DFT results

Ti3SiC2 in P63/mmc, Hf migration by the vacancy mechanism, on Si's site, paired with a vacancy of Si
functional: DFT (r2SCAN)
remark: not checked against measurements
impurity–vacancy binding energy (positive if attractive): -0.07 eV

titanium trialuminide in I4/mmm, Mn diffusion by exchange with a vacancy, starting from Mn_Al + V_Al, lowest-energy pair with Mn moved to the Ti site
functional: DFT (r2SCAN)
remark: not checked against measurements; a lower, disordered structure isn't counted; the host rearranges differently round the pair and the lone vacancy
impurity–vacancy binding energy (positive if attractive): 0.07 eV

Ta$_2$AlC in P6$_3$/mmc, Hf diffusion by exchange with a vacancy, starting from Hf_Al + V_Al, lowest-energy pair with Hf moved to the Ta site
functional: RPBE on r2SCAN geometries
remark: not checked against measurements; the host rearranges differently round the pair and the lone vacancy
impurity–vacancy binding energy (positive if attractive): 0.16 eV

niobium disilicide in P6$_2$22, Ga diffusion by exchange with a vacancy, on the Si sublattice, in a pair with one Si vacancy
functional: DFT (r2SCAN)
remark: not checked against measurements
impurity–vacancy binding energy (positive if attractive): 0.04 eV

niobium trialuminide in I4/mmm, Os diffusion by exchange with a vacancy, on the Al sublattice, in a pair with one Al vacancy
functional: DFT (r2SCAN)
remark: not checked against measurements
impurity–vacancy binding energy (positive if attractive): 0.26 eV

ZrB2 in P6/mmm, Ag migration by the vacancy mechanism, on Zr's site, paired with a vacancy of Zr
functional: optB86b-vdW on r2SCAN geometries
remark: not checked against measurements; may not be converged with the cell's size
impurity–vacancy binding energy (positive if attractive): 0.05 eV

ScAl in Pm$\bar{3}$m, In diffusion by exchange with a vacancy, starting from In_Sc + V_Sc, lowest-energy pair with In moved to the Al site
functional: RPBE on r2SCAN geometries
remark: not checked against measurements; the host rearranges differently round the pair and the lone vacancy
impurity–vacancy binding energy (positive if attractive): 0.24 eV

hafnium carbide in Fm$\bar{3}$m, Na diffusion by exchange with a vacancy, on the Hf sublattice, in a pair with one Hf vacancy
functional: PBEsol on r2SCAN geometries
remark: not checked against measurements
impurity–vacancy binding energy (positive if attractive): 3.15 eV